Calculated properties

Task: estimate the r2SCAN+rVV10 result for the reaction Ti-O + H2 → Ti-H + H-O of one molecule with one Ti-O bond in amorphous-phase SrTiO3 (at one 1.8 Å bond picked as typical, with the attacked Ti bonded to 4 O, and the leaving O to 1 Ti and 4 Sr at angles of 83°, 86°, 106° and 120° to the bond, in the product) (remark: a learned potential made the glass; other bonds change too; reducing the cations instead may be far more favourable; the attacked bond doesn't fully break).
Answer: net Bader charge of the titanium atom under attack 2.16 e, Bader effective charge of the departing O atom -1.35 e, q_Bader(attacking H of the molecule) -0.60 e and Bader effective charge of the H atom that undergoes transfer 0.59 e